We ran DFT (r2SCAN) on a scandium-on-titanium substitution (Sc_Ti) (site 2 of 2) in hexagonal Ti₄SnC₂P [P6̄m2, no. 187] (1 in 16) and found that its substitution energy is 0.20 eV.